Calculated properties

CaIn7Ir2 (I4/mmm, No. 139)
functional: optB88-vdW
remark: doubtful: it includes the strain energy of another functional's geometry
enthalpy of formation: -0.2 eV atom⁻¹

CaCdMo2O8 (I-4, No. 82)
functional: LDA
remark: doubtful: it includes the strain energy of another functional's geometry
enthalpy of formation: -2.5 eV atom⁻¹

Fe7Ni2 (P-3m1)
functional: PET-OMat-S (machine-learned potential)
enthalpy of formation: 0.0 eV atom⁻¹

Ga2NbO4 (Imma, No. 74)
functional: r2SCAN
enthalpy of formation: -1.8 eV atom⁻¹

MgPZr3 (Pm-3m, No. 221)
functional: SCAN
enthalpy of formation: -0.4 eV atom⁻¹

BIn4NP4 (R3m, No. 160)
functional: PET-OMat-S (machine-learned potential)
enthalpy of formation: 0.1 eV atom⁻¹

Pb2CdZnSe4 (P3m1)
functional: r2SCAN
enthalpy of formation: -0.6 eV atom⁻¹

CuFeP2Sr2 (P-6m2, No. 187)
functional: PET-OMat-S (machine-learned potential)
remark: not the ground state
enthalpy of formation: -0.7 eV atom⁻¹

K3MnSi2O7 (P-1)
functional: PBE+U
enthalpy of formation: -2.6 eV atom⁻¹

Mg2Pb2SeTe3 (P-4m2, No. 115)
functional: PET-OMAD-S (machine-learned potential)
enthalpy of formation: -0.5 eV atom⁻¹

Ce3FeIn (Pm-3m, No. 221)
functional: HSE06
remark: doubtful: it includes the strain energy of another functional's geometry
enthalpy of formation: 0.0 eV atom⁻¹

HfPd9Ga2 (P4/mmm)
functional: BEEF-vdW
enthalpy of formation: -0.6 eV atom⁻¹

ordered PbTe0.5Se0.5 (P4mm, No. 99)
functional: PET-MAD-S 1.6 (machine-learned potential)
enthalpy of formation: -0.4 eV atom⁻¹

HgMn3S2Se2 (R3m, No. 160)
functional: r2SCAN
enthalpy of formation: -0.8 eV atom⁻¹

Al8Ni3Rh3Ru2 (P4/mmm, No. 123), P4/mmm atomic arrangement with 83% mixed pairs
functional: PET-OMat-S (machine-learned potential)
enthalpy of formation: -0.8 eV atom⁻¹

As6Ca4Cu8GeSi (I-42m, No. 121)
functional: PBEsol
enthalpy of formation: -0.5 eV atom⁻¹

Ge4La2MnNi3 (P-4m2, No. 115)
functional: LDA
remark: doubtful: it includes the strain energy of another functional's geometry
enthalpy of formation: -0.6 eV atom⁻¹

Rh7Ni2 (P-31m)
functional: LDA
remark: doubtful: it includes the strain energy of another functional's geometry
enthalpy of formation: 0.1 eV atom⁻¹

B2In3Sb5 (I-4m2, No. 119)
functional: HSE06
remark: doubtful: it includes the strain energy of another functional's geometry
enthalpy of formation: 0.2 eV atom⁻¹

GeNiO2 (P4/nmm, No. 129)
functional: HSE06
remark: doubtful: it includes the strain energy of another functional's geometry
enthalpy of formation: -1.0 eV atom⁻¹

YSc3O6 (R-3)
functional: MS-B86bl
enthalpy of formation: -3.4 eV atom⁻¹

GaAl3P3Sb (R3m)
functional: MACE-MPA-0 (machine-learned potential)
enthalpy of formation: -0.4 eV atom⁻¹

HgK2SiTe4 (P4/nbm, No. 125), P-42m atomic arrangement with 100% mixed pairs
functional: r2SCAN
enthalpy of formation: -0.6 eV atom⁻¹

Ca2CuO4Zn (Cmmm, No. 65)
functional: TPSS
remark: doubtful: it includes the strain energy of another functional's geometry
enthalpy of formation: -1.9 eV atom⁻¹